DFT results

amorphous form of InGaZnO4, O atom (bonded to 1 In, 1 Ga and 1 Zn; to 1 In, 2 Ga and 1 Zn without the defect; 3.22 Å from the defect) at interstitial H (charge -1; as a hydroxyl; nearest metals Zn at 2.2 Å, Zn at 2.3 Å, Ga at 2.4 Å, In at 2.7 Å and In at 3.0 Å) / r2SCAN (remark: such values missed their lab check; a learned potential made the glass; it may ionize in a larger cell; metals trap two of the electrons, and in HSE06 such forms are almost never as stable as charge +1; includes a lasting rearrangement of the glass) / ¹⁷O quadrupole coupling C_Q (eQV_zz/h): -4.01 MHz / quadrupole asymmetry parameter η: 0.71